Compound	Space group	Case	Method	Remark	Result
Ca4SbBr5	C2/m	+3% axial strain along [010] at fixed cross-section	HISS	-	theoretical band gap E_g 2.66 eV
Ta5Nb4	Fmmm	-	OFR2	doubtful: it includes the strain energy of another functional's geometry	enthalpy of formation 0.00 eV per atom
carbon dioxide (CO2)	C2/c	at p = 3 GPa	HSE06+D3(BJ)	-	theoretical band gap E_g 8.43 eV
VLaGeN	P4/nmm	-	PET-OMat-S (machine-learned potential)	-	Hill-averaged shear modulus G_H 67.06 GPa; Young's modulus E in the Hill approximation 170.7 GPa; C11 171.8 GPa; C12 106.1 GPa; C13 72.30 GPa; C33 293.2 GPa